TaNb₃Pd₈ in No. 71 by r2SCAN+SOC → density of states within about 0.4 eV of the Fermi energy 0.572 states/eV per atom
IrO2 in P42/mnm, Na substituting for Ir, 1 in 8 by vdW-DF2 → density of states within about 0.4 eV of the Fermi energy 0.528 states/eV per atom